Calculated properties

Co4Cu2NiPt (P2/m), periodic 2/2 multilayer by PBEsol -> DOS within ~0.4 eV of EF 1.215 states/eV per atom, spin polarization near EF -66.03 %, largest single-site spin moment (m_max) 1.757 μ_B
As2CoMnP2 (P2/m), periodic 1/1 multilayer by SevenNet-0 (machine-learned potential) -> bulk modulus K 167 GPa
HfNbS8TaZr (P2/m), periodic 1/1 multilayer by PBE+D3(BJ) -> enthalpy of formation -1.38 eV/atom
CCr2NNbRu (Pm), periodic 2/2 multilayer by r2SCAN (remark: doubtful: a missing or small moment may come from starting with too little spin, or none) -> DOS within ~0.4 eV of EF 0.620 states/eV per atom
CdZnSe2 (P-4m2) by Stillinger-Weber (force field) -> V/N 25.1 Å3/atom
CoMoRu2 (P-6m2) by MACE-MPA-0 (machine-learned potential) -> V/N 13.6 Å3/atom
FeSeS (Pmn21) by MACE-MPA-0 (machine-learned potential) -> V/N 14.8 Å3/atom
MoSeTe, sheet, two layers, parallel, Te over a hollow by r2SCAN (remark: doubtful) -> E_vac − E_CBM 4.94 eV
Te2W, 2D slab, 2L, parallel orientation, Te eclipsing Te by HSE06@PBE -> E_vac − E_CBM 3.23 eV
alpha-Ti (P6_3/mmc) by PBEsol -> lattice constant a 2.896 Å, lattice parameter c 4.582 Å, volumetric mass density 4.778 g/cc, nearest-neighbor distance averaged over all atoms 2.836 Å, mean interatomic distance between titanium and its 12 nearest neighbouring atoms 2.866 Å; vs experimental value: a = 2.95, c = 4.72 Å (α, hcp, phase stable below 880 C), density = 4.51 g/cm³ (α, hexagonal close-packed, 298 K)
Cd2MgTe4Zn (I-4), periodic 1/1 multilayer by PBEsol -> electron effective mass m* 0.10 mₑ
ordered GaSe0.5S0.5, 2D slab, 2L, parallel, top-layer Se over bottom-layer S by PBE+D3(BJ) (remark: doubtful) -> E_vac − E_CBM 4.29 eV
B4CoFe2Ni (Pm), periodic 1/1 multilayer by AM05 -> net magnetization 0.17 Bohr magnetons per atom
CrMoN2 (P3m1), periodic 2/2 multilayer by LDA -> DOS within ~0.4 eV of EF 0.541 states/eV per atom
AlGaAs2 (P3m1), 3 + 3 superlattice by GFN1-xTB (tight binding) -> V/N 22.8 Å3/atom
In2GaSe4, sheet, two layers, parallel, Se over In by PBE+D3(BJ) (remark: doubtful) -> work function 4.14 eV